Calculated properties

| compound | system | theory | remark | result |
|---|---|---|---|---|
| bare Ru(0001) | reaction HfCl4 → HfCl3* + Cl* at a full inhibitor layer of butanal (bound by butanal → C4H7O* + ½ H2; 3.8 per nm²), less one molecule per cell,, 1.57 nm² cell, gas at 10 Pa | transition-state theory on r2SCAN+rVV10 | not checked against measurements; from a constrained structure, not a true saddle; the inhibitors move aside, over an unknown barrier; with estimated vibrations | Arrhenius activation energy of the reaction from the adsorbed state (250 °C) 0.25 eV; log10 of the prefactor of the reaction from the adsorbed state in s⁻¹ (250 °C) 13.1; log10 of the rate constant of the reaction from the adsorbed state in s⁻¹ (250 °C) 10.7; log10 of the reverse rate constant in s⁻¹ (250 °C) 9.0; log10 of the forward rate per site in s⁻¹, ignoring the reverse reaction (250 °C) 4.1 |
| amorphous SiO2 with 4.1 OH per nm² | reaction O-H* + RuCp2 → O-Ru(C5H5)* + CpH (RuCp2 = bis(cyclopentadienyl)ruthenium) at a full inhibitor layer of bis(dimethylamino)dimethylsilane (bound by SiMe2(NMe2)2 + H* → SiC4H12N* + C2H7N; 2.1 per nm²), 1.45 nm² cell, gas at 10 Pa | transition-state theory on rev-vdW-DF2//r2SCAN+rVV10 | not checked against measurements; an unconfirmed saddle; one patch of a glass that a learned potential made; the slab has a lower form; with estimated vibrations | Arrhenius activation energy of the reaction from the adsorbed state (250 °C) 2.39 eV; log10 of the rate constant of the reaction from the adsorbed state in s⁻¹ (250 °C) -11.5; log10 of the reverse rate constant in s⁻¹ (250 °C) 7.6; log10 of the reaction probability per collision (250 °C) -22.3 |
| a-Al₂O₃ (7.2 OH/nm²) | reaction O-H* + AlMe3 → O-AlMe2* + CH4 (AlMe3 = trimethylaluminium) at a full inhibitor layer of (dimethylamino)trimethylsilane (bound by SiMe3(NMe2) + H* → SiC3H9* + C2H7N; 2.7 per nm²), less one molecule per cell,, 1.11 nm² surface unit cell, gas-phase pressure of 10 Pa | transition-state theory on rev-vdW-DF2//r2SCAN+rVV10 | not checked against measurements; one patch of a glass that a learned potential made; the slab has a lower form; with estimated vibrations | Arrhenius activation energy of the reaction from the adsorbed state (250 °C) 0.18 eV; log10 of the rate constant of the reaction from the adsorbed state in s⁻¹ (250 °C) 11.4; log10 of the reverse rate constant in s⁻¹ (250 °C) -6.8; Arrhenius activation energy of desorption of the gaseous product (250 °C) 0.13 eV; log10 of the rate constant of desorption of the gaseous product in s⁻¹ (250 °C) 11.8; log10 of the reaction probability per collision (250 °C) 0.0 |
| amorphous Si3N4 with 4.3 NH2 and 4.3 NH per nm² | reaction WF6 → WF5* + F* at a full inhibitor layer of acetic acid (bound by AcOH + NH2* → C2H3O2* + NH3; 4.3 per nm²), 1.16 nm² cell, gas at 10 Pa | transition-state theory on optB88-vdW//r2SCAN+rVV10 | not checked against measurements; its edge-sharing tetrahedra may be unusually reactive; one patch of a glass that a learned potential made; the slab has a lower form; with estimated vibrations | Arrhenius activation energy of the reaction from the adsorbed state (400 °C) 0.34 eV; log10 of the rate constant of the reaction from the adsorbed state in s⁻¹ (400 °C) 9.3; log10 of the reverse rate constant in s⁻¹ (400 °C) 7.3; log10 of the forward rate per site in s⁻¹, ignoring the reverse reaction (400 °C) 1.0 |
| bare Mo(110) | reaction Mo(MeCp)(CO)2(NO) → O* + C8H7MoNO2* (Mo(MeCp)(CO)2(NO) = dicarbonyl(methylcyclopentadienyl)(nitrosyl)molybdenum) at a full inhibitor layer of butanethiol (bound by BuSH → C4H9S* + ½ H2; 5.9 per nm²), less one molecule per cell,, 1.54 nm² cell, gas at 10 Pa | transition-state theory on optB88-vdW//r2SCAN+rVV10 | not checked against measurements; from a constrained structure, not a true saddle; the inhibitors move aside, over an unknown barrier; the rate leaves out the wait in a deeper state, so may be far too fast; the top may be a constrained point on the way into the layer; with estimated vibrations | Arrhenius activation energy of the reaction from the adsorbed state (250 °C) 1.17 eV; log10 of the rate constant of the reaction from the adsorbed state in s⁻¹ (250 °C) 0.8; log10 of the reverse rate constant in s⁻¹ (250 °C) -30.0; log10 of the reaction probability per collision (250 °C) -12.5 |
| bare TiN(100) | reaction Ru(tmm)(CO)3 → Ru(tmm)(CO)2* + CO* (Ru(tmm)(CO)3 = tricarbonyl(trimethylenemethane)ruthenium) at a full inhibitor layer of acetylacetone (enol) (bound by Hacac → C5H7O2* + ½ H2; 3.4 per nm²), 1.78 nm² cell, gas at 10 Pa | transition-state theory on rev-vdW-DF2//r2SCAN+rVV10 | not checked against measurements; from a constrained structure, not a true saddle; its electronic state is in doubt; with estimated vibrations | Arrhenius activation energy of the reaction from the adsorbed state (250 °C) 3.48 eV; log10 of the rate constant of the reaction from the adsorbed state in s⁻¹ (250 °C) -22.3 |
| W (110), bare | reaction [C5H7O2]* + WCl5 → Cl* + [C5H7O2]WCl4* at a full inhibitor layer of acetylacetone (enol) (bound by Hacac → C5H7O2* + ½ H2; 2.7 per nm²), 1.48 nm² surface unit cell, gas-phase pressure of 10 Pa | transition-state theory on rev-vdW-DF2//r2SCAN+rVV10 | not checked against measurements; from a constrained structure, not a true saddle; the adsorbed precursor is ionized, so this holds only at about one per cell; the top may be a constrained point on the way into the layer; with estimated vibrations | Arrhenius activation energy of the reaction from the adsorbed state (400 °C) 1.05 eV; log10 of the rate constant of the reaction from the adsorbed state in s⁻¹ (400 °C) 4.8; log10 of the forward rate per site in s⁻¹, ignoring the reverse reaction (400 °C) -4.8 |
| amorphous TiO2 with 4.1 OH per nm² | reaction [C2H5O]* + MoCl5 → Cl* + [C2H5O]MoCl4 at a full inhibitor layer of ethanol (bound by EtOH + OH* → C2H5O* + H2O; 4.1 per nm²), less one molecule per cell,, 1.46 nm² cell, gas at 10 Pa | transition-state theory on rev-vdW-DF2//r2SCAN+rVV10 | not checked against measurements; from a constrained structure, not a true saddle; one patch of a glass that a learned potential made; the products lie above the transition state; with estimated vibrations | Arrhenius activation energy of the reaction from the adsorbed state (400 °C) 0.50 eV; log10 of the rate constant of the reaction from the adsorbed state in s⁻¹ (400 °C) 9.4; log10 of the reaction probability per collision (400 °C) -0.3 |
| a-HfO₂ (6.7 OH/nm²) | reaction O-H* + HfCl4 → O-HfCl3* + HCl at a full inhibitor layer of ethanethiol (bound by EtSH + OH* → C2H5S* + H2O; 3.3 per nm²), 1.19 nm² surface unit cell, gas-phase pressure of 10 Pa | transition-state theory on r2SCAN+rVV10 | not checked against measurements; from a constrained structure, not a true saddle; one patch of a glass that a learned potential made; with estimated vibrations | Arrhenius activation energy of the reaction from the adsorbed state (250 °C) 0.63 eV; log10 of the prefactor of the reaction from the adsorbed state in s⁻¹ (250 °C) 13.1; log10 of the rate constant of the reaction from the adsorbed state in s⁻¹ (250 °C) 7.1; log10 of the reaction probability per collision (250 °C) 0.0 |
| a-Ta₂O₅ (4.7 OH/nm²) | reaction O-H* + Ru(acac)2(CO)2 → O-Ru(acac)(CO)2* + Hacac (Ru(acac)2(CO)2 = bis(acetylacetonato)dicarbonylruthenium), 1.27 nm² surface unit cell, gas-phase pressure of 10 Pa | transition-state theory on HSE06-D3(BJ)//r2SCAN+rVV10 | r2SCAN+rVV10 missed its lab check on sticking probabilities; crowded by its periodic images; one patch of a glass that a learned potential made; the saddle may be that of another motion; the slab has a lower form | Arrhenius activation energy of the reaction from the adsorbed state (250 °C) 1.27 eV; log10 of the rate constant of the reaction from the adsorbed state in s⁻¹ (250 °C) 1.2; log10 of the reverse rate constant in s⁻¹ (250 °C) 12.4; log10 of the reaction probability per collision (250 °C) -2.6 |
| Cu2O(100) with 5.6 bridging OH per nm² (a model of copper's native oxide) | reaction O-H* + MoF6 → O-MoF5* + HF, 1.43 nm² cell, gas at 10 Pa | transition-state theory on HSE06-D3(BJ)//r2SCAN+rVV10 | r2SCAN+rVV10 missed its lab check on sticking probabilities; a spin crossing wasn't calculated; a structure isn't fully relaxed; an electron probably moves on adsorption; its electronic state is in doubt; the adsorbed molecule is an ion | Arrhenius activation energy of the reaction from the adsorbed state (250 °C) 0.59 eV; log10 of the rate constant of the reaction from the adsorbed state in s⁻¹ (250 °C) 5.9 |
| Cu (111), bare | reaction HfCp(NMe2)3 → C11H22HfN3* + H* (by C-H scission; HfCp(NMe2)3 = (cyclopentadienyl)tris(dimethylamido)hafnium) at a full inhibitor layer of 1-octanethiol (bound by OctSH → C8H17S* + ½ H2; 6.1 per nm²), less one molecule per cell,, 1.48 nm² surface unit cell, gas-phase pressure of 10 Pa | transition-state theory on r2SCAN+rVV10 | not checked against measurements; a lower path may exist; a surface atom is drawn up, over an unknown barrier; from a constrained structure, not a true saddle; with estimated vibrations | Arrhenius activation energy of the reaction from the adsorbed state (250 °C) 5.79 eV; log10 of the prefactor of the reaction from the adsorbed state in s⁻¹ (250 °C) 12.7; log10 of the rate constant of the reaction from the adsorbed state in s⁻¹ (250 °C) -43.1; log10 of the reaction probability per collision (250 °C) -57.8 |